First-principles data

Calculations on ScGaSi2O7 (C2, no. 5) (15 GPa) with GW (G₀W₀@PBE) yield a calculated VBM–CBM gap of 7.3 eV.

Calculations on Cu3Au-type Pt3Zn (+3% [001] uniaxial strain) with DFT-PBE (remark: doubtful) yield a mean Fermi speed of 4.073 10⁵ m/s.

Calculations on CrRh2O4 (Fd-3m, no. 227) with MACE-MPA-0 (machine-learned potential) (remark: without LO-TO splitting) yield a highest-frequency Γ mode without LO–TO splitting of 485 cm-1.

With DFT-r2SCAN, we obtain for ordered Ga0.125Al0.875P (Pm, no. 6) (+2% [010] uniaxial strain) a static εr of 10.

Calculations on Sc2InAlN4 (P2/m, no. 10) (+2.25% [001] uniaxial strain) with DFT-PBE yield an E_strained − E_unstrained of 5.526 meV per atom and a σ_uniaxial (tensile > 0) of 6.989 GPa.

Calculations on IrO2 (iridium(IV) oxide) (P4_2/mnm, no. 136) with DFT-PBE yield a mean density of states in a window of roughly ±0.2 eV centred on EF of 0.516 states/eV per atom, a free-carrier plasma energy averaged over all directions of 3.750 eV, a ħω_p,ab of 4.051 eV, a bare c-axis plasma frequency ωp,c of 3.060 eV, a bulk resistivity × MFP, directional mean of 12.25 10⁻¹⁶ Ω m² and a basal-plane ρλ of 10.93 10⁻¹⁶ Ω m².

Calculations on Al3B3N4P2 (Amm2, no. 38) with r²SCAN+D3(BJ) (remark: doubtful: it includes the strain energy of another functional's geometry) yield a formation enthalpy of -0.3 eV/atom.

With PET-OMat-S+D3(BJ) (machine-learned potential), we obtain for ScCuTe2 (P3m1, no. 156) (-1% [11-20] uniaxial strain) an atomic volume of 25 Å³/atom.

With PET-OMat-S (machine-learned potential), we obtain for YGa2Al3N6 (P3m1, no. 156) a formation enthalpy of -1.0 eV/atom.

With PET-OMAD-S (machine-learned potential), we obtain for TaNbO5 (Pm, no. 6) (under biaxial strain of -1.2% in the (001) plane) an E_strained − E_unstrained of 4.623 meV per atom and a mean in-plane stress (negative in compression) of -4.221 GPa.

With WC, we obtain for a sheet of WSSe (+3% biaxial strain in its plane) an E_strained − E_unstrained of 25.71 meV per atom and an average in-plane stress σ2D (+ tensile, − compressive) of 4.469 N/m.

Calculations on ZnCdIn4Se8 (C2) with DFT (LDA) yield a calculated smallest valence-to-conduction band gap at the same k-point of 0.782 eV.

Calculations on V2Fe2O3F9 (P1, no. 1) with DFT-r2SCAN yield a net spin moment of 0.1 μB per atom.

With DFT (LDA), we obtain for LiPO2H2 (C2/m, no. 12) a direction-averaged hole mass mh (harmonic mean) of 3.221 m0.

Calculations on delafossite LuAgO2 (R-3m, no. 166) with DFT (LDA) yield a direction-averaged hole mass mh (harmonic mean) of 0.623 m0.

With DFT-PBE, we obtain for ScFeGe (P-62m, no. 189) (treated as non-magnetic) an atomic volume of 15 Å³/atom.

With PBE+D3, we obtain for AgCuAs2S2 (Pmn2_1, no. 31) an atomic volume of 21 Å³/atom.

Calculations on a 2D sheet of InGaSSe with DFT (LDA) (remark: doubtful) yield an EA of 4.5 eV.

Calculations on Li2TaNbO6 (Pmm2, no. 25) with DFT-PBEsol yield an atomic volume of 12 Å³/atom.

With DFT-PBE, we obtain for AgCrSSe (R3m) (at 6 GPa) a net spin moment of 0.8 μB per atom.

With vdW-DF-C09, we obtain for Pb2TiNbO6 (P4/mmm, no. 123) an atomic volume of 13 Å³/atom.

With DFT (LDA), we obtain for PtIr2CoSi4 (Pm) a formation enthalpy of -0.7 eV/atom.

With CHGNet 0.3.0+D3(BJ) (machine-learned potential), we obtain for a 2D sheet of Bi2SeTe2 (uniaxial strain εyy = -2%, y in-plane and ⊥ shortest lattice vector) an E_strained − E_unstrained of 0.220 meV per atom and a σ2D (uniaxial, tensile positive) of -0.126 N/m.

With DFT-PBEsol, we obtain for InAlO3 (R-3c) an incompressibility of 197 GPa.